Simulation summary

monoclinic HfO₂, H–Sr complex (Hᵢ–Sr_Hf), in its lowest form at each charge
functional: r²SCAN
remark: not checked against measurements
V_rel (q = -1, EF = VBM): 14.1 Å^3
V_rel (q = -1, EF = CBM): 13.2 Å^3
change in formation energy per unit tensile biaxial strain in the (001) plane for charge state -1 with the Fermi level at the valence band maximum: -307 meV/%
rate of change of formation energy with axial tensile strain, stress applied along [100] only, charge -1, electron chemical potential at the valence band maximum: -129 meV/%

the reaction HfF4(g) + 8 SiH3Cl(g) → HfSi2(s) + 4 SiCl2(g) + 2 SiF2(g) + 12 H2(g)
functional: r2SCAN+rVV10//rev-vdW-DF2
remark: this method missed its lab check, putting depositions too far uphill
electronic reaction energy ΔEr: 9.43 eV
reaction Gibbs energy at 200 °C with all gaseous species at partial pressures of 1 bar: 3.64 eV
reaction Gibbs energy at 300 °C with all gaseous species at partial pressures of 1 bar: 2.56 eV
reaction Gibbs energy at 400 °C with all gaseous species at partial pressures of 1 bar: 1.48 eV

β-Ga2O3 [C2/m], W on Ga's site, charge +1, spin 1, on the Ga site with 6 O at a mean 2.00 Å, about C1 symmetry, nucleus: Ga with 6 O at 1.92 to 2.08 Å, 3.1 Å from the atom with the most spin
functional: PBEsol on HSE06 geometries
⁶⁹Ga quadrupole coupling constant: 10.9 MHz
integrated spin magnetization in the atom's Voronoi volume: 0.021 electrons

P-4m2 InAlP₂ with 6.8×10²⁰ Cd atoms/cm³ occupying 6.25% of the In positions, ordered alloy, periodic array of neutral dopants, at the undoped r2SCAN lattice, no spin-orbit coupling
functional: r²SCAN
remark: not checked against measurements
Fermi level position below the valence band maximum of the undoped host at the same hole concentration with a jellium background: 0.211 eV

aqueous reaction of the OH⁻ ion with Ti(OH)₃–OSi(OH)₃ (a molecular model of titanium silicate) to cleave the Ti–O linkage, 3 further explicit waters, etchant at 1 mol/L, hydrolysis
functional: B3LYP-D4/C-PCM
remark: this method missed its lab check; the vibrations don't confirm a saddle; the metal has fewer neighbors than in many solids, so may react far more easily than its film; the metal may hold too few waters; ωB97M-V's barriers on metals are below measured ones; forms with a further bridge, which can be much lower, were left out
rise in G at 25 °C evaluated between the same two points as the ωB97M-V barrier: 38.6 kJ/mol

β-Si3N4(0001) with 6.0 F and 6.0 NH per nm², etch step (*N)2SiF2 + H2O(g) → (*N)SiF2(OH) + *NH (H2O breaking the Si-N back bond; once the site has reacted with 1 HF; the site also has a dative bond to *NH2), 1.50 nm² cell
functional: HSE06-D3(BJ)//r2SCAN+rVV10
remark: not checked against measurements; other bonds change too
product energy minus the sum of the isolated reactant energies: -1.06 eV
reaction energy from separated reactants to product at the most favorable site found: -1.23 eV

O vacancy plus N close to the interface between monoclinic-phase HfO₂(001) and amorphous SiO₂, 0.5 Å into the monoclinic HfO2 from interface 2
functional: HSE06
remark: one site in one model
total spin magnetic moment (q = +1): 0.00 Bohr magnetons
minimum bond length at the N atom (N–Si bond), charge state +1: 1.661 Å
intrinsic atomic orbital (IAO) partial charge of N in charge state +1: -1.04 e

the gas-phase dissociative ionization e⁻ + Zr(NMe2)3(O2CH) → Zr(NMe2)3 + O2CH⁺ (rearranged) + 2 e⁻
functional: B2GP-PLYP-D3(BJ)//ωB97X-D3(BJ)
remark: not checked against measurements
Eth (thermochemical, 0 K): 13.28 eV

Zr/Rh(110) (single adatom)
functional: transition-state theory on PBEsol
remark: the same calculation in r2SCAN+rVV10 missed its lab check on barriers; the adatom is metastable, as it's lower once it enters or rearranges the surface
single-path hopping rate in the second most favorable direction at 25 °C: 4e-15 s⁻¹
single-path hopping rate in the second most favorable direction at 100 °C: 8.5e-10 s⁻¹
single-path hopping rate in the second most favorable direction at 250 °C: 0.0010 s⁻¹
single-path hopping rate in the second most favorable direction at 400 °C: 2.4 s⁻¹

HfSiO₄/Si(001) interface with a nearby oxygen vacancy, 2.9 Å into the amorphous HfSiO4 from interface 2, the lower (001) face of Si against HfSiO4, at a site bonded to 3 Hf, Fermi level at the VBM of Si, against O2 molecules
functional: HISS
remark: one site in one model; includes a wider rearrangement of the stack; not converged with the cell's size; a lower structure may be missing; not checked against measurements
defect formation energy in charge state +2: 3.84 eV

H* on Si-terminated tetragonal MoSi₂(112) pre-covered with 1.8 C₆H₆ nm⁻², 1.65 nm² cell
functional: rev-vdW-DF2
remark: this method missed its lab check on clean surfaces; an adsorbed state may be short-lived
H₂(g)-referenced formation energy: -0.36 eV

non-crystalline In₂O₃, O atom (bonded to 4 In; 3.88 Å from the defect) at interstitial H (charge -1; as a hydroxyl; nearest metals In at 2.6 Å, In at 2.7 Å, In at 2.7 Å, In at 2.9 Å and In at 3.5 Å)
functional: r²SCAN
remark: not checked against measurements; a learned potential made the glass; it may ionize in a larger cell; metals trap two of the electrons, and in HSE06 such forms are almost never as stable as charge +1; includes a lasting rearrangement of the glass; without the cell's charged background, about 0.2 eV higher per unit of positive charge; with the core hole its sign may differ
O 1s XPS binding energy shift (initial-state approximation) referenced to the mean of all O sites in the defect-free film: 0.83 eV
initial-state O 1s core-level binding energy shift relative to the same atom in the defect-free structure: 0.01 eV

Si₂₇C₁₈O₄₅H₅₄ model of porous organosilicate glass (SiCOH) with two methyls for every three silicon atoms, reaction Si-O + H2S → Si-SH + H-O of one molecule with one Si-O bond, at one 1.63 Å bond picked for a low product, with the attacked Si bonded to 3 O and 1 C, and the leaving O to 2 Si at an angle of 151° to the bond
functional: PBE0-D3(BJ) on r2SCAN+rVV10 geometries
remark: the same calculation in r2SCAN+rVV10 missed its lab check on reaction energies; the glass is a bond-switching model
reaction energy relative to the gas-phase molecule and the pristine glass (negative = exothermic): 0.08 eV

reaction MoH2Cp2* + H* → MoH2(Cp)* + CpH* on Mo(321)
functional: harmonic transition-state theory on rev-vdW-DF2
remark: this method missed its lab check on barriers; an adsorbate's ring lies on the surface, and has nearly left its metal; only an estimate, as no saddle converged
log10 of the forward rate coefficient in s⁻¹ per surface site at 200 °C, for unit coverages of the reactants: -5.4
log10 of the forward rate coefficient in s⁻¹ per surface site at 300 °C, for unit coverages of the reactants: -2.4
log10 of the forward rate coefficient in s⁻¹ per surface site at 400 °C, for unit coverages of the reactants: -0.2

SiH2Cl2 adsorbed on GaN(10-10), with one NH2 on each top Ga and one H on each top N, coverage 1.01 per nm², intact
functional: r2SCAN+rVV10
net Bader charge of the adsorbate: -0.02 e
adsorption-induced vacuum level shift: 1.40 eV

4H-SiC [P63mc], C on Si's site next to Cl on C's site, on the hexagonal site of C and the quasi-cubic site of Si, net spin 1 μB at charge 0 and 0 μB at charge -1
functional: HISS + one-dimensional multiphonon theory with HSE06 coupling
remark: the same atoms are lower as another defect; depends on the cell's size; such values missed their lab check badly, and real capture can be far faster
electron capture cross-section σn at 300 K via direct multiphonon emission, defect charge q = 0 before capture: 2.1e-14 cm²